compound & symmetry & case & functional & volume [Å³/atom] \\
\hline
Nb₅Co & No. 10 & - & MACE-MPA-0 (machine-learned potential) & 16.9 \\
TiNiCuAl & No. 216 & - & HSE12s & 12.9 \\
KRbLaYTe₄ & No. 10 & - & SOGGA & 36.7 \\
CsRhTe2 & R-3m & - & LDA & 29.3 \\
Ta3In & P4/mmm & +2.4% uniaxial strain along [001] & rMS-RPBEl & 18.8 \\
W₄VC₅ & No. 187 & - & r²SCAN-L & 10.3 \\
NaSbW₂O₈ & No. 82 & - & HSE & 12.9 \\
MgZn4SSe4 & R3m & - & LDA & 21.9 \\
MoAgGa₂ & No. 123 & - & PET-OMAD-S (machine-learned potential) & 15.1 \\
Hf2InC & R3m & - & PET-OMAD-S (machine-learned potential) & 17.3 \\
half-Heusler MgPdSb & - & - & r²SCAN & 20.8 \\
LaAlSi & No. 187 & - & AM05+SOC & 22.2 \\
BaCo₂As₂ & No. 69 & - & r²SCAN & 19.3 \\
Ca2AuAs & Fm-3m & - & GGA-PBEsol & 22.8 \\
Ti₄AsInN₂ & No. 187 & - & optB88-vdW & 13.8 \\
YHf₂N₃ & No. 164 & uniaxially strained by -1% along [0001] & SevenNet-0 (machine-learned potential) & 12.5 \\
CaZn₅O₆ & No. 21 & - & rigid-ion Morse (force field) & 12.6 \\
Ga₂AlAs₃ & No. 164 & - & WC & 18.7 \\
SnSi₂ & No. 141 & - & GGA-PBEsol & 24.4 \\
Ba₂MgH₆ & No. 164 & - & HSE & 14.0 \\
YNi₂In & No. 166 & - & r²SCAN & 18.0 \\
Sn₃S₂Se & No. 63 & - & r²SCAN & 26.3 \\
HfPd₂Al & No. 139 & - & LAK & 16.9 \\
Ru₅Cu & No. 189 & - & PET-MAD-S 1.6 (machine-learned potential) & 13.2 \\